Al2NaLiSe4 [Amm2, #38]; HSE06; density 3.330 g/cm³; mean distance to the nearest neighbour 2.474 Å
Ir8Ge [I4/mmm, #139]; PBEsol; density 21.03 g/cm³; mean distance to the nearest neighbour 2.674 Å; lattice constant a 8.113 Å; lattice constant c 3.864 Å; mean distance from the Ir site to its 12 nearest neighbours 2.712 Å
MnCoC2 [Amm2], at 6 GPa; r2SCAN; density 6.511 g/cm³; mean distance to the nearest neighbour 1.875 Å; mean distance from the C site to its 2 nearest neighbours 1.875 Å
Ni3Li7 [C2/m, #12]; r2SCAN; density 2.902 g/cm³; mean distance to the nearest neighbour 2.449 Å; lattice constant a 12.03 Å; lattice constant b 4.359 Å; lattice constant c 5.119 Å; β of the conventional cell 106.7 °
Nb2LiKO6 [Amm2, #38]; HSE06; density 4.320 g/cm³; mean distance to the nearest neighbour 1.959 Å; lattice constant a 7.797 Å; lattice constant b 5.605 Å; lattice constant c 5.768 Å; mean distance from the Li site to its 12 nearest neighbours 2.776 Å
GaKCs2F6 [Fm-3m, #225], [001] axis strained uniaxially by +1%; HSE06; density 4.334 g/cm³; mean distance to the nearest neighbour 2.246 Å; shortest distance from Ga to its first shell of neighbours 1.914 Å; longest distance from Ga to its first shell of neighbours 1.922 Å; mean transverse strain -0.243 %
Cu11Ir [P-62m, #189]; r2SCAN; density 10.44 g/cm³; mean distance to the nearest neighbour 2.537 Å; lattice constant a 4.423 Å; lattice constant c 8.369 Å; mean distance from the Cu site to its 12 nearest neighbours 2.556 Å
C5H6N2S5 [P-1]; HSE06+D3; density 1.593 g/cm³; mean distance to the nearest neighbour 1.306 Å; lattice constant a 7.432 Å; lattice constant b 7.833 Å; lattice constant c 10.49 Å; mean distance from the S site to its first shell of neighbours 1.496 Å
Cu3Pd5 [P63/mcm, #193]; r2SCAN; density 10.64 g/cm³; mean distance to the nearest neighbour 2.524 Å; lattice constant a 7.211 Å; lattice constant c 5.007 Å; shortest distance from Pd to another atom 2.504 Å
PbMg5Se4Te2 [P3m1]; r2SCAN; density 4.074 g/cm³; mean distance to the nearest neighbour 2.642 Å; lattice constant a 4.388 Å; lattice constant c 22.00 Å; mean distance from the Mg site to its 4 nearest neighbours 2.660 Å
SnHg2GeSb3P [P1, #1]; r2SCAN; density 6.700 g/cm³; mean distance to the nearest neighbour 2.556 Å; lattice constant a 6.286 Å; lattice constant b 6.325 Å; lattice constant c 7.545 Å; mean distance from the Sb site to its 4 nearest neighbours 2.785 Å
HfRh4Cu2Si [P4/mmm]; r2SCAN; density 11.37 g/cm³; mean distance to the nearest neighbour 2.567 Å; lattice constant a 4.170 Å; lattice constant c 6.258 Å; mean distance from the Cu site to its first shell of neighbours 2.718 Å
PdSnTe3Se [P3m1, #156]; PBEsol; density 7.465 g/cm³; mean distance to the nearest neighbour 2.800 Å; lattice constant a 4.066 Å; lattice constant c 10.67 Å; mean distance from the Sn site to its 6 nearest neighbours 2.976 Å
Cd2SiTe4 [I-42m]; PBEsol; density 5.436 g/cm³; mean distance to the nearest neighbour 2.609 Å; lattice constant a 6.452 Å; lattice constant c 11.20 Å; mean distance from the Cd site to its 4 nearest neighbours 2.816 Å
BAl5N5Sb [P3m1, #156]; r²SCAN+rVV10; density 3.751 g/cm³; mean distance to the nearest neighbour 1.877 Å; lattice constant a 3.098 Å; lattice constant c 17.98 Å; mean distance from the B site to its first shell of neighbours 1.450 Å
SrC2 [C2/m, #12]; PBEsol; density 3.289 g/cm³; mean distance to the nearest neighbour 1.752 Å; lattice constant a 7.504 Å; lattice constant b 4.047 Å; lattice constant c 7.785 Å; β of the conventional cell 107.5 ° [expt.: SrC2 (I4/mmm): density 3.19 g/cm³ (pycnometry)]
SnCoLa [P4/nmm, #129]; PBEsol; density 7.617 g/cm³; mean distance to the nearest neighbour 2.747 Å; lattice constant a 4.446 Å; lattice constant c 6.981 Å; mean distance from the Sn site to its 4 nearest neighbours 2.595 Å
K2SnHfSe4 [P-1]; r2SCAN; density 5.186 g/cm³; mean distance to the nearest neighbour 2.846 Å; lattice constant a 8.263 Å; lattice constant b 8.437 Å; lattice constant c 8.670 Å
AlNi4Hf2Mg [P-31m, #162]; r2SCAN; density 9.182 g/cm³; mean distance to the nearest neighbour 2.507 Å; lattice constant a 7.134 Å; lattice constant c 7.915 Å
Ni2Pt2Pd3Fe3 [Pm, #6]; PBEsol; density 12.57 g/cm³; mean distance to the nearest neighbour 2.522 Å; lattice constant a 6.545 Å; lattice constant b 2.696 Å; lattice constant c 7.586 Å; β of the conventional cell 101.1 °
L12 Fe3Pt [Pm-3m], +1.5% uniaxial strain along [110]; r2SCAN; density 11.60 g/cm³; mean distance to the nearest neighbour 2.602 Å; shortest distance from Pt to its first shell of neighbours 2.602 Å; longest distance from Pt to its first shell of neighbours 2.763 Å; mean transverse strain -1.062 %
BaTiP2 [R-3m]; r2SCAN; density 4.502 g/cm³; mean distance to the nearest neighbour 2.723 Å; lattice constant a 3.857 Å; lattice constant c 21.22 Å; mean distance from the Ti site to its 6 nearest neighbours 2.579 Å
CuAu3 [P21/m, #11]; r2SCAN; density 16.82 g/cm³; mean distance to the nearest neighbour 2.792 Å; lattice constant a 4.940 Å; lattice constant b 5.598 Å; lattice constant c 9.483 Å; β of the conventional cell 99.75 °
Al2Cu3Ta [P63/mmc, #194]; r2SCAN; density 8.659 g/cm³; mean distance to the nearest neighbour 2.494 Å; lattice constant a 4.114 Å; lattice constant c 11.14 Å; mean distance from the Ta site to its 14 nearest neighbours 2.799 Å
MnAu2SiSe4 [I-42m, #121]; PBEsol; density 6.951 g/cm³; mean distance to the nearest neighbour 2.404 Å; lattice constant a 5.721 Å; lattice constant c 11.57 Å; mean distance from the Au site to its 4 nearest neighbours 2.563 Å
MnPt2Cd [P4/mmm]; r2SCAN; density 14.54 g/cm³; mean distance to the nearest neighbour 2.745 Å; lattice constant a 2.906 Å; lattice constant c 7.542 Å; mean distance from the Mn site to its 12 nearest neighbours 2.768 Å
C4H12CdI2N4Se4 [Fdd2, #43]; rVV10; density 3.027 g/cm³; mean distance to the nearest neighbour 1.354 Å; lattice constant a 13.51 Å; lattice constant b 30.99 Å; lattice constant c 8.370 Å; mean distance from the Se site to its first shell of neighbours 1.844 Å
Ti7Ge4 [R-3m, #166]; PBEsol; density 5.986 g/cm³; mean distance to the nearest neighbour 2.629 Å; lattice constant a 5.385 Å; lattice constant c 20.73 Å; mean distance from the Ge site to its first shell of neighbours 2.685 Å
SnPd3 [P63/mmc, #194]; r2SCAN; density 11.30 g/cm³; mean distance to the nearest neighbour 2.821 Å; lattice constant a 5.690 Å; lattice constant c 4.588 Å; mean distance from the Pd site to its 12 nearest neighbours 2.833 Å
Al3PtCo2 [Cmmm, #65]; r2SCAN; density 8.808 g/cm³; mean distance to the nearest neighbour 2.481 Å; lattice constant a 3.978 Å; lattice constant b 11.88 Å; lattice constant c 3.143 Å; mean distance from the Co site to its 14 nearest neighbours 2.688 Å
HgPb5S4Se2 [P-6m2, #187]; HSE06; density 6.460 g/cm³; mean distance to the nearest neighbour 2.835 Å; lattice constant a 5.053 Å; lattice constant c 17.70 Å; mean distance from the Pb site to its 4 nearest neighbours 2.906 Å
Na2BeF4 [I-42m, #121]; r2SCAN; density 2.595 g/cm³; mean distance to the nearest neighbour 1.751 Å [expt.: Na2BeF4 (orthorhombic, Pnma): density 2.47 g/cm³ (298 K)]